Computed values

The reaction HfCl4 → HfCl3* + Cl* at a full inhibitor layer of pinacolborane (bound by HBpin → BC6H12O2* + ½ H2; 2.7 per nm²), less one molecule per cell, on Cu(111) (clean surface) (1.48 nm² cell, gas at 10 Pa) was studied in transition-state theory on r2SCAN+rVV10 (remark: not checked against measurements; an unconfirmed saddle; the inhibitors move aside, over an unknown barrier; the product can fall back, so it assumes a further step that takes 1 s; with estimated vibrations), where its log10 of the net rate per site in s⁻¹ at 150 °C, ignoring competing reactions equals 4.1, its log10 of the net rate per site in s⁻¹ at 250 °C, ignoring competing reactions equals 3.7 and its log10 of the net rate per site in s⁻¹ at 350 °C, ignoring competing reactions equals 3.1.
Within transition-state theory on optB88-vdW//r2SCAN+rVV10, the reaction O-H* + Hf(MeCp)2Me(OMe) → O-Hf(MeCp)2Me* + MeOH (Hf(MeCp)2Me(OMe) = methoxo(methyl)bis(methylcyclopentadienyl)hafnium) on dried amorphous SiO2 surface exposing strained Si sites (free OH density 1.4 nm⁻²) (1.45 nm² cell, gas at 10 Pa) (remark: r2SCAN+rVV10 missed its lab check on sticking probabilities; one patch of a glass that a learned potential made; the slab has a lower form; with estimated vibrations) is found to have a log10 of the rate constant from the adsorbed state in s⁻¹ at 250 °C of 0.5.
The reaction MoO2Cl2 → MoO2Cl* + Cl* at a full inhibitor layer of aniline (bound by aniline → C6H6N* + H*; 1.7 per nm²), less one molecule per cell, on bare amorphous HfO2 surface (1.19 nm² cell) was studied in HSE06-D3(BJ)//r2SCAN+rVV10 (remark: not checked against measurements; one patch of a glass that a learned potential made; the reference layer relaxed to a lower form), where its E(adsorbed products) − E(separated reactants) equals -3.01 eV.
Within transition-state theory on optB88-vdW//r2SCAN+rVV10, MoO2Cl2 adsorbed on a full inhibitor layer of butanethiol (bound by BuSH → C4H9S* + ½ H2; 6.1 per nm²), less one molecule per cell, on W(110) (clean surface) (1.48 nm² cell, gas at 10 Pa) (remark: not checked against measurements; it binds more strongly between the inhibitors; the adsorbed precursor is ionized, so this holds only at about one per cell; the reference layer relaxed to a lower form; with estimated vibrations) is found to have a common logarithm of the fraction of sites occupied by the intact molecule at equilibrium at 400 °C, disregarding reactions of -5.3.
TaCl5 adsorbed on a full inhibitor layer of (dimethylamino)trimethylsilane (bound by SiMe3(NMe2) → SiC5H14N* + ½ H2; 1.9 per nm²), less one molecule per cell, on bare Ru(0001) (1.57 nm² cell) was studied in rev-vdW-DF2//r2SCAN+rVV10 (remark: not checked against measurements), where its adsorption energy for molecular (undissociated) adsorption, negative if favourable equals -3.70 eV.
The reaction [C6H6N]* + WOCl4 → Cl* + [C6H6N]WOCl3 at a full inhibitor layer of aniline (bound by aniline → C6H6N* + ½ H2; 4.5 per nm²) on bare (100) face of TiN (1.78 nm² cell, gas at 10 Pa) was studied in transition-state theory on rev-vdW-DF2//r2SCAN+rVV10 (remark: not checked against measurements; from a constrained structure, not a true saddle; in the adsorbed product the ligand only bridges to the surface; other bonds change too; the top may be a constrained point on the way into the layer; with estimated vibrations), where its log10(k_rev/s⁻¹) at 400 °C equals 4.6.
Within r2SCAN+rVV10, the reaction HfCp(NMe2)3 → Hf(NMe2)3* + C5H5* (HfCp(NMe2)3 = (cyclopentadienyl)tris(dimethylamido)hafnium) on Mo(110), with half a layer of O in threefold hollows (2×1) (1.12 nm² cell) (remark: this method missed its lab check on barriers; a higher saddle may lie on the way; crowded by its periodic images; the saddle may be that of another motion) is found to have a ΔE‡ (from the adsorbed state) of 1.35 eV and a TS energy relative to separated reactants of -0.64 eV.
Within transition-state theory on r2SCAN+rVV10, the reaction O-H* + MoO2Cl2 → O-MoO2Cl* + HCl at a full inhibitor layer of aniline (bound by aniline + OH* → C6H6N* + H2O; 3.6 per nm²) on wurtzite CoO(0001) with 5.7 bridging OH per nm² (a model of native cobalt oxide) (1.40 nm² cell, gas at 10 Pa) (remark: not checked against measurements; with estimated vibrations) is found to have a log10 of the net rate per site in s⁻¹ at 250 °C, ignoring competing reactions of 4.2, a log10 of the net rate per site in s⁻¹ at 400 °C, ignoring competing reactions of 4.2 and a log10 of the net rate per site in s⁻¹ at 550 °C, ignoring competing reactions of 4.1.
Within transition-state theory on rev-vdW-DF2//r2SCAN+rVV10, the reaction C11H19O2* + H2 → Hthd + H* at a full inhibitor layer of 2,2,6,6-tetramethyl-3,5-heptanedione (enol) (bound by Hthd + OH* → C11H19O2* + H2O; 1.8 per nm²) on amorphous Al2O3 with 7.2 OH per nm² (1.11 nm² cell, gas at 10 Pa) (remark: r2SCAN+rVV10 missed its lab check on layers' densities and losses; a higher saddle may lie on the way; crowded by its periodic images; one patch of a glass that a learned potential made; the slab has a lower form) is found to have a log10 of the net rate per site in s⁻¹ at 150 °C, ignoring competing reactions of -20.4, a log10 of the net rate per site in s⁻¹ at 250 °C, ignoring competing reactions of -16.0, a log10 of the net rate per site in s⁻¹ at 350 °C, ignoring competing reactions of -13.0 and a log10 of the net rate per site in s⁻¹ at 450 °C, ignoring competing reactions of -10.8.
Within HSE06-D3(BJ)//r2SCAN+rVV10, the reaction Ru(cymene)(chd) → C16H21Ru* + H* (by C-H scission, and then H2O leaves to the gas, taking the surface's OH with it; Ru(cymene)(chd) = (1,3-cyclohexadiene)(p-cymene)ruthenium) on native copper oxide modeled as Cu2O(100) with 5.6 bridging OH nm⁻² (1.43 nm² cell) (remark: not checked against measurements) is found to have a net reaction energy with reactants and products at infinite separation of -0.81 eV.